* NbLiO3 (No. 12): DFT (LDA) ΔH_f -2.85 eV/atom [experimental value: NbLiO3 (R3c): formation enthalpy -1338 kJ/mol]
* AlGa2InS6 (No. 146): MACE-MPA-0 (machine-learned potential) ΔH_f -0.61 eV/atom